DFT results

dehydrated surface of amorphous SiO2 bearing strained, exposed Si centers and 1.4 free OH groups per square nanometer, reaction Si2H6 → SiH2(SiH3)* + H* (opening one of the surface's Si-O bonds), A = 1.45 nm² per cell by HSE06-D3(BJ)//r2SCAN+rVV10 (remark: r2SCAN+rVV10 missed its lab check on barriers; a lower, reacted state exists; one patch of a glass that a learned potential made; the slab has a lower form) -> activation barrier from the adsorbed state 0.40 eV
gaseous Mo(PMe3)2⁻, sextet, anion of: bis(trimethylphosphine)molybdenum by ωB97X-D3(BJ) (remark: a ground state's spin is unsure; more diffuse functions might bind the anion more; the ion is at best metastable) -> zero-point vibrational energy 6.214 eV